Task: estimate the r²SCAN result for Sr3NiAs2O9 (space group P-3m1, trigonal) (keeping the Sr3NiSb2O9 lattice).
Answer: density of electronic states g(E) within roughly 0.4 eV on either side of the Fermi level 0.327 states/eV per atom, electron spin polarization in an energy window around EF -21.79 % and largest local magnetic moment (spin contribution) 1.714 μB

Q: What does LDA give for TaF5 (space group P4/n, tetragonal) (keeping the VF5 lattice)?
A: The computed band-gap energy is 5.66 eV.

Task: estimate the HSE result for Cs2ZrI3Cl3 (space group Fmm2, orthorhombic).
Answer: computed smallest valence-to-conduction band gap at the same k-point 2.994 eV

Q: What does PET-MAD-S 1.6 (machine-learned potential) give for Ag2ZnSiO4 (space group Pc, monoclinic) ((001) biaxial strain, ε = +1.6%)?
A: The E_strain is 2.076 meV/atom and the avg. in-plane stress (+ = tension) is 1.643 GPa.

Q: What does PBEsol+SOC give for NaGaO2 (space group P63/mmc, hexagonal)?
A: The computed band-gap energy is 1.29 eV.

Task: estimate the GGA-PBEsol result for B4P3Bi (space group I-42m, tetragonal).
Answer: ΘD (elastic) 673.5 K

Task: estimate the r²SCAN result for Fr9SbP2 (space group Immm, orthorhombic).
Answer: atomic volume 48.1 Å³/atom

Q: What does rVV10 give for C17Fe5PtO16 (space group P-1, triclinic)?
A: The computed smallest valence-to-conduction band gap at the same k-point is 1.588 eV.

Q: What does r²SCAN give for Zr2S3 (space group C2/m, monoclinic) (ε = -2.25% along [100], all other strain components zero)?
A: The average nearest-neighbor distance is 2.527 angstrom, the shortest Zr–neighbor distance in the first coordination shell is 2.522 angstrom and the maximum distance from Zr to its first-shell neighbors is 2.628 angstrom.

Q: What does rev-vdW-DF2 give for SnO (space group Pmn21, orthorhombic) (remark: doubtful: the differences between the cells may be largely numerical noise or rounding)?
A: The electron effective mass is 0.34 m0.

Q: What does GGA-PBEsol give for SrCuSe2 (space group Cmcm, orthorhombic)?
A: The density of electronic states g(E) within roughly 0.2 eV on either side of the Fermi level is 0.144 states/eV per atom.

Task: estimate the mBJ result for Ba4Al6O12S (space group I-43m, cubic).
Answer: electron effective mass 0.52 m0